[r2SCAN meta-GGA] (100) Ag8Ga surface (space group I4/mmm, #139), film thickness 8.5 Å: N(E) within ~0.2 eV of E_F = 0.336 states/eV per atom
[DFT (PBEsol)] BaSrAgSbO6 (space group I-4, #82) (remark: doubtful): m_e* = 1.59 m_e
[DFT (PBEsol)] Ag3Zn2Al6 (space group R-3m, #166), Sn-for-Al substitution (Sn_Al) (next to 9 Al and 3 Zn), 1-in-24 replacement: N(E) within ~0.4 eV of E_F = 0.336 states/eV per atom
[vdW-DF-C09] ordered NbW2.5Mo2.5 (space group C2/m, #12): N(E) within ~0.4 eV of E_F = 0.501 states/eV per atom
[HSE03] (101) TiV3 surface (space group P4/nmm, #129), film thickness 8.7 Å: N(E) within ~0.2 eV of E_F = 0.970 states/eV per atom
[r2SCAN+D3(BJ)] laitakarite (Bi4Se3): a-axis lattice constant = 4.272 angstrom, lattice parameter c = 40.66 angstrom [lab value: a = 4.27, c = 39.97 Å (laitakarite type)]
[r2SCAN meta-GGA] Hf4C3S (space group R-3m), neutral O interstitial, 32-atom cell: N(E) within ~0.4 eV of E_F = 0.182 states/eV per atom
[DFT (PBEsol)] HfZrMoSi2 (space group Cmmm, #65): N(E) within ~0.4 eV of E_F = 0.384 states/eV per atom, G_Hill = 117.6 GPa, Hill-averaged Young's modulus = 289.7 GPa, highest Gamma-point phonon wavenumber of the calculated cell = 461.5 cm^-1, energy relative to the composition-weighted average of Hf2MoSi2 and Zr2MoSi2 in their P4/mbm forms = 0.142 meV/atom, ν_VRH = 0.232
[r2SCAN meta-GGA] Co4PtNi4 (space group I4/mmm), neutral Co vacancy, 27-atom cell, from the pure elements: E_f = 1.62 eV
[r2SCAN meta-GGA] orthorhombic LaScO3 (space group Pnma), P substituting for O (4-fold site), 1 in 24: net magnetic moment of the simulation cell (spin only) = 1 Bohr magnetons, maximum site-projected spin moment = 0.449 Bohr magnetons
[MS-B86bl] Ti4N3 (space group I4/mmm, #139): N(E) within ~0.4 eV of E_F = 0.518 states/eV per atom
[r2SCAN meta-GGA] Cs2Sn2O3 (space group R-3m, #166), Ba-for-Cs substitution (Ba_Cs) (site 2 of 2), 12.5% Ba-doped: a-axis lattice constant = 6.178 angstrom, lattice parameter c = 15.94 angstrom, average bond length at the dopant site (6 nearest neighbors) = 2.897 angstrom, change in cell volume per atom = -4.469 %
[DFT (PBEsol)] (11-20) ordered Ba0.5Sr0.5Cl2 surface (space group R-3m, #166), film thickness 10.0 Å: calculated E_g = 4.79 eV
[DFT-LDA] (010) Ta5Ru surface (space group Cmmm, #65), film thickness 13.7 Å (remark: doubtful: it includes the strain energy of another functional's geometry): surface energy σ = 3.20 J/m^2
[PET-OMat-S (machine-learned potential)] Pb5SnSeS5 (space group Pm, #6): bulk modulus = 43 GPa
[r2SCAN meta-GGA] (101) Zr5Te4 surface (space group I4/m, #87), film thickness 7.2 Å: average nearest-neighbor distance ⟨d_NN⟩ = 2.841 angstrom, film thickness t from the outermost nuclear positions = 5.849 angstrom, shortest nearest-neighbor distance = 2.786 angstrom
[DFT (PBEsol)] Pd7Cu4In (space group P-1, #2): E_form = -0.18 eV per atom
[r2SCAN meta-GGA] Zr5CuSb3 (space group P63/mcm), neutral Sb-on-Cu antisite, 36-atom cell: average outward breathing displacement of the defect's nearest neighbours = 0.090 angstrom, maximum displacement of a host atom from its unrelaxed position = 0.116 angstrom
[HSE06 hybrid DFT] Mg2MnBr6 (space group P-31m, #162): maximum site-projected spin moment = 4.559 Bohr magnetons
[DFT (PBEsol)] Sc2InSe (space group R-3m, #166): elastic stiffness coefficient c13 = 60.75 GPa, elastic stiffness coefficient c33 = 120.6 GPa, elastic stiffness coefficient c44 = 57.08 GPa, ν_VRH = 0.281, longitudinal wave speed c_L in a polycrystal = 4.844 km s⁻¹, aggregate shear-wave velocity V_S = 2.671 km s⁻¹
[HSE06 hybrid DFT] (110) Nb5Pd4As4 surface (space group I4/m, #87), film thickness 14.8 Å: vacuum work function = 4.18 eV
[HISS] GdPdTl (space group P-62m), (10-10) surface, 6.7 Å film: N(E) within ~0.2 eV of E_F = 0.627 states/eV per atom, spin polarization P close to the Fermi level = 25.29 %, maximum site-projected spin moment = 7.306 Bohr magnetons
[DFT (PBEsol)] U4Sb4Bi3As (space group I-42m, #121): mass density = 11.35 g/cm³, average nearest-neighbor distance ⟨d_NN⟩ = 3.056 angstrom, a-axis lattice constant = 6.053 angstrom, lattice parameter c = 17.09 angstrom, average distance d_avg from Bi to the 12 nearest atoms = 3.331 angstrom, average distance d_avg from As to the 12 nearest atoms = 3.319 angstrom
[DFT-LDA] Mg7CuSi4 (space group Pm, #6), widely separated impurity pair (remark: doubtful: it includes the strain energy of another functional's geometry): pair interaction energy (negative = attractive) = -0.111 eV